{"formula": "CrCsF₄", "sg": "P-62m", "xc": "PBEsol+DMFT at 600 K", "minimum of the magnetic-ion character at the VBM and at the CBM (DMFT, 0 if gapless or if the gap is set by a wide band) [%]": 90}
{"formula": "FeMo₄O₁₅Sr₅", "sg": "C2/m", "xc": "PBEsol+DMFT at 600 K", "minimum of the magnetic-ion character at the VBM and at the CBM (DMFT, 0 if gapless or if the gap is set by a wide band) [%]": 0.00}
{"formula": "GaGe₅Mn₆Sc", "sg": "P-6m2", "xc": "PBEsol+DMFT at 600 K with a fixed double counting", "minimum of the magnetic-ion character at the VBM and at the CBM (DMFT, 0 if gapless or if the gap is set by a wide band) [%]": 0.00}
{"formula": "Co21In2B6", "sg": "Fm-3m", "case": "j: 1.2, double counting: fixed, bands: r2scan, kelvin: 600", "xc": "r²SCAN+DMFT at 600 K with J = 1.2 eV and a fixed double counting", "minimum of the magnetic-ion character at the VBM and at the CBM (DMFT, 0 if gapless or if the gap is set by a wide band) [%]": 0.00}